Calculated properties

With r²SCAN, we obtain for Mo2CoB2 [Immm] a root mean square Fermi speed of 0.36 ×10⁶ m/s, a coupling weighted logarithmic mean phonon energy of 32 meV, a coupling weighted root mean square phonon energy of 39 meV, a lambda times mean square phonon energy of 540 meV², a phonon energy below which half of lambda lies of 27 meV and a highest phonon energy of 84 meV.

Calculations on Am4OBr6 [P63mc] (at 300 K) with r2SCAN+rVV10 yield a frequency below which heat is carried in 100 nm grains (50%) of 21 cm-1 and a frequency below which heat is carried in 100 nm grains (90%) of 72 cm-1.

Calculations on conduction electrons in monoclinic YP₅ [P2₁/m, #11] with r2SCAN + spin-orbit coupling (remark: The undoped crystal's own electrons and holes change the coefficient by 10 μV/K or more up to 10¹⁹ per cm³ at 600 K and up to 10¹⁹ at 900 K, and the second set's often at heavier doping and lower temperature too. Those values hang on the gap, and on giving electrons and holes the same relaxation time. r2SCAN usually makes a gap too narrow. HSE06 gives these bands a gap of 0.70 eV) yield a highest power factor over relaxation time (with a coefficient of at least 100 microvolt per K, 600 K) of 10 ×10¹⁰ W/(m K² s).

With r2SCAN+rVV10, we obtain for Ag3NbSe2S2 [Cmm2] an energy of formation of -0.47 eV/atom.